Simulation summary

Task: estimate the r2SCAN result for tetragonal TiAg2CaS4 [I-42m].
Answer: mean Bader charge on silver atoms 0.43 e, mean Bader charge on calcium atoms 1.56 e, mean Bader charge on titanium atoms 1.81 e and mean Bader charge on sulfur atoms -1.06 e

Task: estimate the r2SCAN result for orthorhombic AuSr2Ge3 [Fmmm].
Answer: mean Bader charge on strontium atoms 1.42 e, mean Bader charge on gold atoms -1.04 e and mean Bader charge on germanium atoms -0.60 e

Q: What does r2SCAN give for BaInGe [P63/mmc]?
A: The mean Bader charge on barium atoms is 1.23 e, the mean Bader charge on indium atoms is -0.22 e and the mean Bader charge on germanium atoms is -1.00 e.

Q: What does r2SCAN give for Sc2WMoC3 [Cm]?
A: The mean Bader charge on scandium atoms is 1.68 e, the mean Bader charge on tungsten atoms is 1.02 e, the mean Bader charge on molybdenum atoms is 0.91 e and the mean Bader charge on carbon atoms is -1.76 e.

Q: What does r2SCAN+rVV10 give for orthorhombic CuTl2LiTe2 [Ibam]?
A: The mean Bader charge on lithium atoms is 0.87 e, the mean Bader charge on thallium atoms is 0.41 e, the mean Bader charge on copper atoms is 0.22 e and the mean Bader charge on tellurium atoms is -0.96 e.

Task: estimate the r2SCAN result for monoclinic Ag9Mg3Sr [C2/m].
Answer: mean Bader charge on strontium atoms 1.40 e, mean Bader charge on magnesium atoms 1.50 e and mean Bader charge on silver atoms -0.65 e

Task: estimate the r2SCAN+rVV10 result for rhombohedral YFrTe2 [R-3m].
Answer: mean Bader charge on francium atoms 0.76 e, mean Bader charge on yttrium atoms 1.89 e and mean Bader charge on tellurium atoms -1.32 e

Task: estimate the r2SCAN result for rhombohedral RhNi3Ti4 [R-3m].
Answer: mean Bader charge on titanium atoms 1.34 e, mean Bader charge on nickel atoms -1.25 e and mean Bader charge on rhodium atoms -1.62 e

Q: What does r2SCAN give for monoclinic ZnRh3La6 [P2_1/m]?
A: The mean Bader charge on lanthanum atoms is 1.16 e, the mean Bader charge on rhodium atoms is -1.86 e and the mean Bader charge on zinc atoms is -1.37 e.

Task: estimate the r2SCAN+rVV10 result for monoclinic CdCsAsS3 [P2_1/c].
Answer: mean Bader charge on cesium atoms 0.84 e, mean Bader charge on cadmium atoms 0.90 e, mean Bader charge on arsenic atoms 0.78 e and mean Bader charge on sulfur atoms -0.84 e

Q: What does r2SCAN give for rhombohedral AgCu2Pd4 [R-3m]?
A: The mean Bader charge on palladium atoms is -0.15 e, the mean Bader charge on copper atoms is 0.25 e and the mean Bader charge on silver atoms is 0.11 e.

Q: What does r2SCAN+U give for SrCuCoF6 [C2]?
A: The mean Bader charge on strontium atoms is 1.75 e, the mean Bader charge on copper atoms is 1.41 e, the mean Bader charge on cobalt atoms is 1.54 e and the mean Bader charge on fluorine atoms is -0.78 e.

Q: What does r2SCAN give for cubic Fe2HfSc [Fm-3m]?
A: The mean Bader charge on scandium atoms is 1.41 e, the mean Bader charge on hafnium atoms is 1.03 e and the mean Bader charge on iron atoms is -1.22 e.

Q: What does r2SCAN give for TiRhIrAl [F-43m]?
A: The mean Bader charge on titanium atoms is 1.57 e, the mean Bader charge on rhodium atoms is -1.30 e, the mean Bader charge on iridium atoms is -2.29 e and the mean Bader charge on aluminum atoms is 2.02 e.

Task: estimate the r2SCAN result for orthorhombic perovskite NbRbO3.
Answer: mean Bader charge on rubidium atoms 0.84 e, mean Bader charge on niobium atoms 2.80 e and mean Bader charge on oxygen atoms -1.21 e

Q: What does r2SCAN give for tetragonal InBa2O3Br [P4/nmm]?
A: The mean Bader charge on barium atoms is 1.54 e, the mean Bader charge on indium atoms is 1.85 e, the mean Bader charge on oxygen atoms is -1.39 e and the mean Bader charge on bromine atoms is -0.77 e.

Task: estimate the r2SCAN+rVV10 result for orthorhombic MnZnBaTe3 [Cmcm].
Answer: mean Bader charge on barium atoms 1.40 e, mean Bader charge on zinc atoms 0.55 e, mean Bader charge on manganese atoms 1.06 e and mean Bader charge on tellurium atoms -1.00 e

Task: estimate the r2SCAN result for tetragonal Ga5CoCa [P4/mmm].
Answer: mean Bader charge on calcium atoms 1.23 e, mean Bader charge on cobalt atoms -0.57 e and mean Bader charge on gallium atoms -0.13 e

Q: What does r2SCAN+rVV10 give for monoclinic Nb2Se3 [C2/m]?
A: The mean Bader charge on niobium atoms is 1.23 e and the mean Bader charge on selenium atoms is -0.82 e.

Task: estimate the r2SCAN result for half-Heusler PtTiGe [F-43m].
Answer: mean Bader charge on titanium atoms 1.58 e, mean Bader charge on platinum atoms -1.64 e and mean Bader charge on germanium atoms 0.06 e

Q: What does r2SCAN give for tetragonal Pt6MnSc [P4/mmm]?
A: The mean Bader charge on scandium atoms is 1.72 e, the mean Bader charge on manganese atoms is 1.12 e and the mean Bader charge on platinum atoms is -0.47 e.

Q: What does r2SCAN give for hexagonal Ni12Y2Si7 [P-6]?
A: The mean Bader charge on yttrium atoms is 1.72 e, the mean Bader charge on nickel atoms is -0.40 e and the mean Bader charge on silicon atoms is 0.20 e.

Q: What does r2SCAN+rVV10 give for antifluorite Rb2O [Fm-3m]?
A: The mean Bader charge on rubidium atoms is 0.75 e and the mean Bader charge on oxygen atoms is -1.51 e.

Task: estimate the r2SCAN result for vaterite CaCO3 [C2/c].
Answer: mean Bader charge on calcium atoms 1.67 e, mean Bader charge on carbon atoms 2.38 e and mean Bader charge on oxygen atoms -1.35 e

Task: estimate the r2SCAN+rVV10 result for tetragonal Zr2Ra3S7 [I4/mmm].
Answer: mean Bader charge on radium atoms 1.56 e, mean Bader charge on zirconium atoms 2.20 e and mean Bader charge on sulfur atoms -1.30 e

Task: estimate the r2SCAN result for monoclinic ZnY4PSe2 [P2/m].
Answer: mean Bader charge on yttrium atoms 1.72 e, mean Bader charge on zinc atoms -1.78 e, mean Bader charge on phosphorus atoms -2.03 e and mean Bader charge on selenium atoms -1.52 e

Task: estimate the r2SCAN result for hexagonal SnNbScC [P6_3mc].
Answer: mean Bader charge on scandium atoms 1.56 e, mean Bader charge on niobium atoms 1.30 e, mean Bader charge on tin atoms -0.83 e and mean Bader charge on carbon atoms -2.03 e

Q: What does r2SCAN+rVV10 give for monoclinic OsAgTlCl6 [C2]?
A: The mean Bader charge on thallium atoms is 0.79 e, the mean Bader charge on silver atoms is 0.62 e, the mean Bader charge on osmium atoms is 1.52 e and the mean Bader charge on chlorine atoms is -0.49 e.

Task: estimate the r2SCAN result for orthorhombic Zn4Cu4Zr3 [Immm].
Answer: mean Bader charge on zirconium atoms 1.34 e, mean Bader charge on copper atoms -0.69 e and mean Bader charge on zinc atoms -0.32 e

Q: What does r2SCAN give for hexagonal AlGaTh [P-6m2]?
A: The mean Bader charge on thorium atoms is 1.49 e, the mean Bader charge on gallium atoms is -2.12 e and the mean Bader charge on aluminum atoms is 0.63 e.

Task: estimate the r2SCAN result for BaRh2Ga9 [P6/mmm].
Answer: mean Bader charge on barium atoms 1.27 e, mean Bader charge on rhodium atoms -1.13 e and mean Bader charge on gallium atoms 0.11 e

Task: estimate the r2SCAN result for hexagonal CuTiGe [P-62m].
Answer: mean Bader charge on titanium atoms 1.32 e, mean Bader charge on copper atoms -0.27 e and mean Bader charge on germanium atoms -1.05 e